First-principles data

At the PBEsol level, cubic Ta-Sn compound Ta$_3$Sn (space group #223) (at 6 GPa) shows an average DOS within approximately ±0.2 eV of the Fermi level of 1.147 states/eV per atom. According to rVV10, tetragonal Nb-Ru-Fe compound NbRu$_2$Fe (space group #123) has an average DOS within approximately ±0.2 eV of the Fermi level of 0.792 states/eV per atom, a Fermi-surface average of v$_F$ of 2.989 10⁵ m/s, a spin polarisation of the electronic states near the Fermi level of -44.16 %, a modulus of rigidity (Hill average) of 86.79 GPa, a Hill-averaged Young's modulus of 229.6 GPa and an elastic constant C$_{11}$ of 315.3 GPa. At the SG4 level, orthorhombic Ba-Cu-Pd-Zn compound Ba$_2$CuPd$_3$Zn$_4$ (space group #21) shows an average DOS within approximately ±0.2 eV of the Fermi level of 0.469 states/eV per atom. According to PBEsol, tetragonal AuCu$_2$GeTe$_4$ (space group #121) has an average DOS within approximately ±0.2 eV of the Fermi level of 0.429 states/eV per atom. At the TM level, PdAu2 (space group C2/m) shows an average DOS within approximately ±0.2 eV of the Fermi level of 0.361 states/eV per atom. According to PBEsol, CrPt4RhP (space group P4/mmm) has an average DOS within approximately ±0.2 eV of the Fermi level of 1.073 states/eV per atom, a spin polarisation of the electronic states near the Fermi level of 71.02 %, a modulus of rigidity (Hill average) of 89.93 GPa, a Hill-averaged Young's modulus of 240.8 GPa, an elastic constant C$_{11}$ of 347.4 GPa and an elastic constant C$_{12}$ of 227.0 GPa. According to PBEsol, Mo2GaC (space group P-6m2) has an average DOS within approximately ±0.2 eV of the Fermi level of 0.581 states/eV per atom, a Fermi-surface average of v$_F$ of 3.751 10⁵ m/s and a relative energy vs. the P63/mmc polymorph of 67.87 meV atom⁻¹. At the rev-vdW-DF2 level, orthorhombic Hf-Pt-Ru compound Hf$_2$Pt$_3$Ru$_3$ (space group #47) shows an average DOS within approximately ±0.2 eV of the Fermi level of 0.921 states/eV per atom. In experiments on unstrained MnTe2 (cubic, Pa-3), the ordered moment is 5 μB (for Mn, 4.2 K). At the v2-sregTM level, orthorhombic MnTe$_2$ (manganese telluride) (space group #64) (+1.6% biaxial strain in the (001) plane) shows an average DOS within approximately ±0.2 eV of the Fermi level of 0.470 states/eV per atom, a spin polarisation of the electronic states near the Fermi level of 44.02 % and a largest atomic spin magnetic moment of 3.229 μB. According to r2SCAN, Sc4CuSeS2 (space group P2/m) (on the lattice of Y4CuSeS2) has an average DOS within approximately ±0.2 eV of the Fermi level of 0.680 states/eV per atom. According to vdW-DF-C09, trigonal SrCu$_2$GeSb$_2$ (space group #164) (+2% biaxial strain in the (0001) plane) has an average DOS within approximately ±0.2 eV of the Fermi level of 0.138 states/eV per atom. At the PBEsol level, trigonal LaPtAlO$_6$ (lanthanum platinum aluminum oxide) (space group #149) (-3% biaxial strain in the (10-10) plane, other dimensions held) shows an average DOS within approximately ±0.2 eV of the Fermi level of 0.832 states/eV per atom, a strain-induced change in total energy of 24.68 meV atom⁻¹ and a mean in-plane stress (negative in compression) of -10.49 GPa. According to M06-SX, trigonal Ni-Cu-In-Bi compound Ni$_3$CuInBi (space group #156) has an average DOS within approximately ±0.2 eV of the Fermi level of 0.250 states/eV per atom. According to r2SCAN, tetragonal Nb-V compound Nb$_4$V (space group #87) has an average DOS within approximately ±0.2 eV of the Fermi level of 1.520 states/eV per atom. According to PBEsol, tetragonal Sc-Co-Ga compound Sc$_2$CoGa (space group #123) has an average DOS within approximately ±0.2 eV of the Fermi level of 0.533 states/eV per atom, a Fermi-surface average of v$_F$ of 3.934 10⁵ m/s, a spin polarisation of the electronic states near the Fermi level of 11.69 %, a modulus of rigidity (Hill average) of 49.71 GPa, a Hill-averaged Young's modulus of 128.2 GPa and an elastic constant C$_{11}$ of 163.5 GPa. According to PBEsol, orthorhombic Ti-Zn-Ga compound Ti$_2$ZnGa$_3$ (space group #65) (-0.5% uniaxial strain along [100]) has an average DOS within approximately ±0.2 eV of the Fermi level of 0.440 states/eV per atom, a strain-induced change in total energy of 0.206 meV atom⁻¹ and a tension-positive uniaxial stress of -0.873 GPa. At the MN15-L level, VCr7 (space group I4/mmm) (at 2 GPa) shows an average DOS within approximately ±0.2 eV of the Fermi level of 0.534 states/eV per atom. According to r2SCAN, Cs2LiVI6 (space group P-3m1) has an average DOS within approximately ±0.2 eV of the Fermi level of 0.546 states/eV per atom, a spin polarisation of the electronic states near the Fermi level of 99.94 % and a largest atomic spin magnetic moment of 2.053 μB. At the r2SCAN-L level, B2Al2NP3 (space group P3m1) (-1% uniaxial strain along [11-20]) shows an average DOS within approximately ±0.2 eV of the Fermi level of 0.052 states/eV per atom. At the SCAN level, cubic NbC (-0.8% biaxial strain in the (110) plane) shows an average DOS within approximately ±0.2 eV of the Fermi level of 0.348 states/eV per atom and a Fermi-surface average of v$_F$ of 8.457 10⁵ m/s. At the HSE06 level, orthorhombic Hf$_4$Ti$_2$SiGe$_3$ (space group #38) (-1.2% uniaxial strain along [100]) shows an average DOS within approximately ±0.2 eV of the Fermi level of 0.535 states/eV per atom, a strain-induced change in total energy of 1.503 meV atom⁻¹ and a tension-positive uniaxial stress of -2.382 GPa. At the r2SCAN level, tetragonal Sc-Rh-Pb-Al compound Sc$_2$Rh$_4$PbAl (space group #123) shows an average DOS within approximately ±0.2 eV of the Fermi level of 0.293 states/eV per atom, a modulus of rigidity (Hill average) of 78.76 GPa, a Hill-averaged Young's modulus of 204.1 GPa, an elastic constant C$_{11}$ of 260.6 GPa, an elastic constant C$_{12}$ of 114.3 GPa and an elastic constant C$_{13}$ of 129.6 GPa. According to PBEsol, orthorhombic YCoGeSi (space group #63) has an average DOS within approximately ±0.2 eV of the Fermi level of 0.470 states/eV per atom. At the LDA level, trigonal TiMn$_2$Se$_6$ (titanium manganese selenide) (space group #164) (at 4 GPa) shows an average DOS within approximately ±0.2 eV of the Fermi level of 0.532 states/eV per atom, a spin polarisation of the electronic states near the Fermi level of -35.07 % and a largest atomic spin magnetic moment of 2.905 μB. At the r2SCAN level, anti-CdCl2-type Y$_2$C (+3.38% shear strain between [11-20] and [0001]) shows an average DOS within approximately ±0.2 eV of the Fermi level of 0.756 states/eV per atom, a Fermi-surface average of v$_F$ of 2.254 10⁵ m/s, a strain-induced change in total energy of 1.234 meV atom⁻¹ and a shear stress of 0.498 GPa. According to HSE03, tetragonal Au-Cu compound Au$_5$Cu$_3$ (space group #107) (at 8 GPa) has an average DOS within approximately ±0.2 eV of the Fermi level of 0.228 states/eV per atom. According to r2SCAN, orthorhombic Ta-W-Cu compound TaW$_3$Cu$_2$ (space group #65) has an average DOS within approximately ±0.2 eV of the Fermi level of 0.658 states/eV per atom, a modulus of rigidity (Hill average) of 81.05 GPa, a Hill-averaged Young's modulus of 217.9 GPa, a ν (Hill average) of 0.344, a polycrystalline P-wave velocity of 4.628 km/s and a S-wave velocity of the polycrystalline material of 2.255 km/s. According to r2SCAN, cubic Zr-Ru-Co-Mg compound ZrRuCoMg (space group #216) (on the lattice of ZrRuCoAl) has an average DOS within approximately ±0.2 eV of the Fermi level of 0.698 states/eV per atom, a Fermi-surface average of v$_F$ of 4.185 10⁵ m/s and a largest atomic spin magnetic moment of 0.000 μB. According to rev-vdW-DF2, monoclinic Hf$_2$NbS$_5$Te (space group #8) (-1% uniaxial strain along [100]) has an average DOS within approximately ±0.2 eV of the Fermi level of 0.393 states/eV per atom, a strain-induced change in total energy of 0.893 meV atom⁻¹ and a tension-positive uniaxial stress of -1.223 GPa. At the r2SCAN level, monoclinic Cd$_2$Pb$_2$Sb$_3$P (space group #5) shows an average DOS within approximately ±0.2 eV of the Fermi level of 0.061 states/eV per atom. According to mBEEF, trigonal AuNi$_2$InSb (gold nickel indium antimonide) (space group #156) has an average DOS within approximately ±0.2 eV of the Fermi level of 0.390 states/eV per atom. According to vdW-DF3-opt2, Rh5Ge (space group C2/m) has an average DOS within approximately ±0.2 eV of the Fermi level of 1.186 states/eV per atom.